Within r2SCAN on HSE06 geometries, a pair made of a Se-on-As substitution and an O-on-As substitution in GaAs (gallium arsenide) (charge +1, spin 1/2, about Cs symmetry, nucleus: As with 4 Ga at 2.45 to 2.47 Å, 10.24 Å from the atom with the most spin) (remark: this charge is never the stable one) is found to have a net spin on the atom (in its Voronoi cell) of 0.005 electrons.
A Zn-on-Y substitution in bixbyite yttrium oxide (charge +2, spin 3/2, on the Y site with 6 O at a mean 2.28 Å, about C3 symmetry, nucleus: O with 4 Y at 2.24 to 2.35 Å, 2.73 Å from the atom with the most spin, mean of 3 alike) was studied in PBEsol on HSE06 geometries (remark: a lower, rearranged state exists; the ground state is unsure), where its isotropic ¹⁷O hyperfine coupling a equals -2.58 MHz, its axial ¹⁷O hyperfine coupling b (A∥ = a + 2b) equals -6.58 MHz, its quadrupole coupling eQVzz/h of ¹⁷O equals -2.32 MHz and its net spin on the atom (in its Voronoi cell) equals 0.132 electrons.
Within HSE06, a pair made of a S-on-O substitution and an Ag-on-Zn substitution in ZnO (zinc oxide) (most favourable atomic arrangement for each defect charge) (remark: not checked against measurements) is found to have a change in formation energy at a hydrostatic volume change of -1.5% (charge -1, Fermi level at the valence band top) of 237 meV, a change in formation energy at a hydrostatic volume change of +1.5% (charge -1, Fermi level at the valence band top) of -234 meV, a change in formation energy at -2% biaxial strain in the (001) plane (charge -1, Fermi level at the valence band top) of 275 meV, a change in formation energy at +2% biaxial strain in the (001) plane (charge -1, Fermi level at the valence band top) of -332 meV, a change in formation energy at -1% strain under uniaxial stress along [100] in the most favourable orientation (charge -1, Fermi level at the valence band top) of 19 meV and a change in formation energy at +1% strain under uniaxial stress along [100] in the most favourable orientation (charge -1, Fermi level at the valence band top) of -70 meV.
A Zn atom (with a share of the trapped electrons; neighbours O at 1.99, 2.03 and 2.13 Å; nearest metal Ga at 2.47 Å; 2.48 Å from the defect) at interstitial H (charge -1; as a hydroxyl; nearest metals Zn at 2.4 Å, Ga at 2.4 Å, Zn at 2.5 Å, Zn at 2.7 Å and Zn at 2.7 Å) in amorphous oxide of Ga and Zn in the atomic ratio 1:5 was studied in LAK ΔSCF on r2SCAN geometries (remark: not checked against measurements; a learned potential made the glass; metals trap two of the electrons, and in HSE06 such forms are almost never as stable as charge +1; includes a lasting rearrangement of the glass; without the cell's charged background, about 0.2 eV higher per unit of positive charge), where its core-level Zn 2p binding-energy shift (relative to its element's mean in the defect-free film) equals 0.06 eV.
A Hf atom (bonded to 6 O at 1.95 to 2.40 Å and 1 F at 2.43 Å; bonded to the added F; 2.2 Å into the amorphous HfO2 from the interface) at a Ge dangling bond (backed by three Ge) with added F (charge 0; at the interface) in a stack of HfO2 on Ge(001) was studied in HSE06 ΔSCF (remark: atoms' shifts narrowly missed their lab check; one small model of the interface; the frozen core made Hf's shifts 21% too large in test molecules), where its core-level Hf 4f binding-energy shift (relative to the same atom without the defect) equals 0.16 eV.
An F atom (bonded to C; one of 6 alike) of intact adsorbed hexafluoroacetylacetone (enol) on F/a-Al2O3 at 7.2 F atoms nm⁻² (coverage = 0.90/nm2) was studied in HSE06 ΔSCF on r2SCAN+rVV10 geometries (remark: not checked against measurements; one small patch, and a learned potential made the glass; the surface is metastable, as it has a lower form), where its core-level F 1s binding-energy shift (relative to F bonded to C in gaseous Hhfac, a mean over 6 such atoms) equals 0.24 eV.
Within HSE06 ΔSCF, a Hf atom (bonded to 6 O at 2.07 to 2.53 Å and 1 Hf at 3.24 Å; 1.7 Å from the defect's centre; 1.4 Å into the monoclinic HfO2 from the interface) at an O vacancy (charge 0; 0.7 Å into the monoclinic HfO2 from the interface) in a stack of amorphous SiO2 with a monoclinic HfO2(001) overlayer (remark: atoms' shifts narrowly missed their lab check; one small model of the interface; the frozen core made Hf's shifts 21% too large in test molecules) is found to have a core-level Hf 4f binding-energy shift (relative to the same atom without the defect) of -0.56 eV.
Within optB86b-vdW on r2SCAN geometries, Sn diffusion by exchange with a vacancy in trigonal Ta2C (tantalum hemicarbide) (space group P-3m1) (Ta sublattice, paired with V_Ta, rich limits at the elemental references or the onset of spontaneous vacancy formation, other compounds not considered) (remark: the same calculation in r2SCAN missed its lab check; diffusion in real samples may be far faster) is found to have an activation energy of diffusion with equilibrium vacancies (Ta-rich) of 8.40 eV and an activation energy of diffusion with equilibrium vacancies (C-rich) of 7.41 eV.
Within HSE06 on r2SCAN geometries, an In atom (neighbours O at 2.17, 2.18, 2.19, 2.21 and 2.31 Å; nearest metal Ga at 2.91 Å; 2.02 Å from the defect) at an O vacancy holding one H (charge 0; as H on metal; the missing O was bonded to 1 In, 1 Ga and 2 Zn; nearest metals Ga at 1.6 Å, In at 2.0 Å, Zn at 2.6 Å, Zn at 2.7 Å and Zn at 2.7 Å) in a-In–Ga–Zn–O with cation ratio In:Ga:Zn = 5:1:6 (remark: a learned potential made the glass; it may ionize in a larger cell; this form is never the stable one in HSE06) is found to have a net s spin on the atom (in its PAW sphere) of 0.066 electrons, a net p spin on the atom (in its PAW sphere) of 0.046 electrons and a net d spin on the atom (in its PAW sphere) of 0.012 electrons.
A Pt-on-Mg substitution in MgO (magnesium oxide) (charge 0, spin 1, about Oh symmetry, nucleus: Pt with 6 O at 2.23 Å, part of the defect and with the most spin) was studied in PBEsol on HSE06 geometries (remark: transition-metal guests' couplings missed their lab check; the orbital term is left out, and may be large), where its axial ¹⁹⁵Pt hyperfine coupling b (A∥ = a + 2b) equals 0.00 MHz.
Within r2SCAN+rVV10, the band of the bend of CH bonded to two C and Co (the 5th highest in wavenumber of 6 such; 2 modes per cell) at the reacting site after the step CoCp(CO)2 → Co(C5H5)(CO)* + CO* on Mo(110) with no preadsorbed species (lateral cell size 1.1 nm²) (remark: not checked against measurements; the product may have lower forms) is found to have an infrared intensity (per cell, field normal to the surface) of 1.2 km/mol.
the Si-N hydrolysis step in acidic wet etching of SiCN (modeled by the SiF3-N(CH3)SiH3 cluster) with aqueous H3O⁺ (with 3 extra explicit water molecules and 1 M etchant, via an associative route) was studied in ωB97M-V/C-PCM//B3LYP-D4 (remark: this method missed its lab check; ωB97M-V's Si-N barriers are far below those from measured etch rates), where its Gibbs energy barrier at 25 °C (largest rise from the reactants or any minimum reached first) equals 74.0 kJ/mol and its log10 of the Eyring rate per bond in s⁻¹ (25 °C, 1 mol/L of etchant) equals -0.2.
diffusion of the interstitial N along the coincidence interface of Si-terminated NiSi2(111) with Si-terminated 3C-SiC(111) (coincidence-site match of 9:13 surface cells, θ = 13.9°, SiC strain 2.9%, 2.9%) was studied in RPBE (remark: the same calculation in r2SCAN missed its lab check; an idealized interface), where its segregation energy from the same defect in bulk NiSi2 (negative if bound) equals -1.83 eV.
The band of the symmetric Mo-Cl stretch of Cl bonded to Mo (mixed with the skeletal bend at Mo bonded to two Cl, N and two O; one mode per cell) at the reacting site after the step O-MoOCl3* + NH3 → O-MoOCl2(NH2)* + HCl (earlier: MoOCl4 binds at O-H and loses Cl as HCl) on α-cristobalite SiO2(101) with 4.9 single silanols per nm² (1.6 nm² cell) was studied in r2SCAN+rVV10 (remark: the product may have lower forms; less sure, as it couples to atoms that were held), where its share of the named motion in the band equals 52 %.
Within LAK on r2SCAN geometries, a Ga atom (bonded to 4 O; 2.99 Å from the defect) at an O vacancy holding one H (charge -1; as H on metal; the missing O was bonded to 2 Ga and 1 Zn; nearest metals Zn at 1.8 Å, Ga at 1.8 Å, Ga at 2.4 Å, Ga at 3.0 Å and Ga at 3.2 Å) in amorphous Ga-Zn oxide (Ga:Zn = 2:1) (remark: such values missed their lab check; a learned potential made the glass; it may ionize in a larger cell; metals trap two of the electrons) is found to have a quadrupole coupling C_Q of ⁷¹Ga of 13.8 MHz.
An Al-on-As antisite in AlAs (aluminum arsenide) (spin state with total moment 0 μB for defect charge +4 and 1 μB for defect charge +3) was studied in HISS (remark: one charge is never the lowest (negative U); such barriers missed their lab check, and real ones can be far lower), where its Marcus capture barrier (electron capture at charge +4) equals 0.91 eV, its classical capture barrier from the configuration-coordinate curves (hole capture at charge +3) equals 0.03 eV and its Marcus capture barrier (hole capture at charge +3) equals 0.02 eV.
Within r2SCAN, C on O's site next to Ti on Zr's site in monoclinic ZrO2 (space group P21/c) (charge +2, on the O site with 3 Zr at 2.05 to 2.16 Å, atom: Ti with 6 O at 1.95 to 2.34 Å and 1 C at 1.98 Å, part of the defect) is found to have a Bader charge of Ti (ground state) of 2.08 e.
A neutral Cd atom on Ga's site in c(4×4)β reconstruction of clean GaAs(001) (1.28 nm² slab cell) was studied in r2SCAN+rVV10, where its mean length of the Cd atom's bonds to the host (in the third atomic layer) equals 2.61 Å, its mean length of the Cd atom's bonds to the host (in the fifth atomic layer) equals 2.58 Å, its mean length of the Cd atom's bonds to the host (in the seventh atomic layer) equals 2.58 Å and its mean length of the Cd atom's bonds to the host (in the ninth atomic layer) equals 2.57 Å.
the reaction SiH2I2* → SiH2I* + I* on Si-terminated NiSi2(111) precovered with 15.6 Ni per nm² (1.15 nm² cell) was studied in harmonic transition-state theory on rev-vdW-DF2 (remark: this method missed its lab check on clean surfaces' barriers; an adsorbed state may be short-lived; it may split as it lands), where its log10 of the forward rate constant in s⁻¹ (200 °C) equals 12.0, its log10 of the forward rate constant in s⁻¹ (300 °C) equals 12.1 and its log10 of the forward rate constant in s⁻¹ (400 °C) equals 12.1.
Within LAK on r2SCAN geometries, an O atom (bonded to 2 Ga and 2 Zn; to 2 Ga and 1 Zn without the defect; 3.77 Å from the defect) at interstitial H (charge -1; as a hydroxyl; nearest metals Zn at 2.3 Å, Zn at 2.4 Å, Ga at 2.6 Å, In at 2.6 Å and In at 3.0 Å) in amorphous In-Ga-Zn oxide (In:Ga:Zn = 1:3:2) (remark: such values missed their lab check; a learned potential made the glass; metals trap two of the electrons, and in HSE06 such forms are almost never as stable as charge +1) is found to have a quadrupole coupling C_Q of ¹⁷O of -3.16 MHz.
Within PBEsol on rescaled r2SCAN geometries, a free-standing 0.63 nm thick (01-12) film of trigonal Pt2Al3 (space group P-3m1) (thickness of 9 atomic planes) is found to have a density of states at the Fermi level of 0.365 states/(eV atom).
Within HSE06 on r2SCAN+rVV10 geometries, (Sr, Nb) co-doped monoclinic ZrO2 (P21/c) with 3.12% Sr and 6.25% Nb on the cation sites (0 GPa, Zr29Nb2SrO64 quasirandom supercell, single configuration) (remark: not checked against measurements) is found to have a calculated band gap (counting any defect levels) of 4.63 eV.
Within ωB97M-V//ωB97X-D3(BJ), the gas-phase dissociative ionization e⁻ + Hf(allyl)(NMe2)3 → Hf(allyl)(NMe2)2⁺ + NMe2 + 2 e⁻ (remark: not checked against measurements) is found to have a thermochemical threshold energy at 0 K of 8.94 eV.
Within HSE06 on r2SCAN geometries, an O atom (neighbours Ga at 1.83 Å (which has 4 O), Zn at 1.88 Å (4 O), Zn at 1.92 Å (4 O); 3.75 Å from the defect) at an O vacancy (charge +2; the missing O was bonded to 1 Ga and 2 Zn; nearest metals Zn at 2.4 Å, Ga at 2.4 Å, Zn at 3.0 Å, Zn at 3.2 Å and Zn at 3.5 Å) in amorphous oxide of Ga and Zn in the atomic ratio 1:2 (remark: such values missed their lab check; a learned potential made the glass) is found to have a quadrupole coupling C_Q of ¹⁷O of 5.11 MHz and a field-gradient asymmetry η of 0.62.